tetragonal ZrCoAl5 (P4/mmm, No. 123) by r2SCAN → electric field gradient (EFG) Vzz at zirconium nuclei -2.78 ×10²¹ V/m², EFG asymmetry (Zr) 0.00, magnitude of e²qQ/h at the Zr site 11.8 MHz, frequency of the uppermost Zr NQR line 3.55 MHz, electric field gradient (EFG) Vzz at cobalt nuclei 1.29 ×10²¹ V/m², EFG asymmetry (Co) 0.00
tetragonal RuZn2 (I41/amd, No. 141) by r2SCAN → electric field gradient (EFG) Vzz at ruthenium nuclei 2.37 ×10²¹ V/m², EFG asymmetry (Ru) 0.60, magnitude of e²qQ/h at the Ru site 26.4 MHz, frequency of the uppermost Ru NQR line 7.45 MHz
rhombohedral Y8ZnGe3Te4 (R-3m, No. 166) by r2SCAN+rVV10 → electric field gradient (EFG) Vzz at zinc nuclei -1.77 ×10²¹ V/m², EFG asymmetry (Zn) 0.07, magnitude of e²qQ/h at the Zn site 5.21 MHz, frequency of the uppermost Zn NQR line 1.56 MHz, electric field gradient (EFG) Vzz at germanium nuclei 2.75 ×10²¹ V/m², EFG asymmetry (Ge) 0.81
rhombohedral BaCaNiZn (R3m, No. 160) by r2SCAN+rVV10 → electric field gradient (EFG) Vzz at barium nuclei -9.12 ×10²¹ V/m², EFG asymmetry (Ba) 0.00, magnitude of e²qQ/h at the Ba site 52.1 MHz, frequency of the uppermost Ba NQR line 26.0 MHz, electric field gradient (EFG) Vzz at calcium nuclei 0.32 ×10²¹ V/m², EFG asymmetry (Ca) 0.00
trigonal Ta3CrGa2C2 (P3m1, No. 156) by r2SCAN → electric field gradient (EFG) Vzz at chromium nuclei 0.44 ×10²¹ V/m², EFG asymmetry (Cr) 0.00, magnitude of e²qQ/h at the Cr site 1.58 MHz, frequency of the uppermost Cr NQR line 0.791 MHz
B20 nickel monosilicide by r2SCAN → electric field gradient (EFG) Vzz at nickel nuclei 0.72 ×10²¹ V/m², EFG asymmetry (Ni) 0.00, magnitude of e²qQ/h at the Ni site 2.81 MHz, frequency of the uppermost Ni NQR line 1.40 MHz, electric field gradient (EFG) Vzz at silicon nuclei -1.33 ×10²¹ V/m², EFG asymmetry (Si) 0.00
tetragonal Rh2VSn (I4/mmm, No. 139) by r2SCAN → electric field gradient (EFG) Vzz at tin nuclei -0.70 ×10²¹ V/m², EFG asymmetry (Sn) 0.00
LaScIr4 (F-43m) by r2SCAN → electric field gradient (EFG) Vzz at lanthanum nuclei 0.00 ×10²¹ V/m², electric field gradient (EFG) Vzz at scandium nuclei 0.00 ×10²¹ V/m²
GaGeBr5 (Cc) by r2SCAN+rVV10 → electric field gradient (EFG) Vzz at gallium nuclei -3.89 ×10²¹ V/m², EFG asymmetry (Ga) 0.80, magnitude of e²qQ/h at the Ga site 16.1 MHz, frequency of the uppermost Ga NQR line 8.87 MHz, electric field gradient (EFG) Vzz at germanium nuclei -18.9 ×10²¹ V/m², EFG asymmetry (Ge) 0.04
rhombohedral Tl2Zr(BO3)2 (R-3m, No. 166) by r2SCAN+rVV10 → electric field gradient (EFG) Vzz at thallium nuclei 8.23 ×10²¹ V/m², EFG asymmetry (Tl) 0.00, electric field gradient (EFG) Vzz at zirconium nuclei 2.57 ×10²¹ V/m², EFG asymmetry (Zr) 0.00, magnitude of e²qQ/h at the Zr site 10.9 MHz, frequency of the uppermost Zr NQR line 3.27 MHz
orthorhombic Sc4SiS2 (Cmcm, No. 63) by r2SCAN → electric field gradient (EFG) Vzz at silicon nuclei 2.67 ×10²¹ V/m², EFG asymmetry (Si) 0.82, electric field gradient (EFG) Vzz at sulfur nuclei -1.39 ×10²¹ V/m², EFG asymmetry (S) 0.60, magnitude of e²qQ/h at the S site 2.34 MHz, frequency of the uppermost S NQR line 1.24 MHz
Ca2FeZnN (P4/mmm) by r2SCAN → electric field gradient (EFG) Vzz at zinc nuclei -1.34 ×10²¹ V/m², EFG asymmetry (Zn) 0.00, magnitude of e²qQ/h at the Zn site 3.94 MHz, frequency of the uppermost Zn NQR line 1.18 MHz, electric field gradient (EFG) Vzz at nitrogen nuclei -1.05 ×10²¹ V/m², EFG asymmetry (N) 0.00
BaCa2Si2 (P21/m) by r2SCAN → electric field gradient (EFG) Vzz at barium nuclei 6.27 ×10²¹ V/m², EFG asymmetry (Ba) 0.07, magnitude of e²qQ/h at the Ba site 35.8 MHz, frequency of the uppermost Ba NQR line 17.9 MHz
tetragonal YMg2Rh2 (P4/mbm, No. 127) by r2SCAN → electric field gradient (EFG) Vzz at yttrium nuclei 12.0 ×10²¹ V/m², EFG asymmetry (Y) 0.00, electric field gradient (EFG) Vzz at magnesium nuclei -0.71 ×10²¹ V/m², EFG asymmetry (Mg) 0.26, magnitude of e²qQ/h at the Mg site 3.40 MHz, frequency of the uppermost Mg NQR line 1.01 MHz
tetragonal Zr4NiCu (I422, No. 97) by r2SCAN → electric field gradient (EFG) Vzz at zirconium nuclei -7.33 ×10²¹ V/m², EFG asymmetry (Zr) 0.27, magnitude of e²qQ/h at the Zr site 31.2 MHz, frequency of the uppermost Zr NQR line 9.22 MHz, electric field gradient (EFG) Vzz at nickel nuclei 0.30 ×10²¹ V/m², EFG asymmetry (Ni) 0.00
Y5Te4S (I4/mmm) by r2SCAN+rVV10 → electric field gradient (EFG) Vzz at sulfur nuclei -4.89 ×10²¹ V/m², EFG asymmetry (S) 0.00, magnitude of e²qQ/h at the S site 8.21 MHz, frequency of the uppermost S NQR line 4.11 MHz